First-principles data

r2SCAN gives Co8 Mo1 [I4/mmm] a ΔH<sub>f</sub> of 0.11 eV per atom.